Computed values

MEAM (force field) predicts that 4H-carborundum (initialized in form 2 of P63mc) has an energy relative to the P3m1 phase of 2.19 meV/atom.
GGA-PBEsol gives 4H-zinc(II) sulfide an energy relative to the P3m1 phase of 0.32 meV/atom.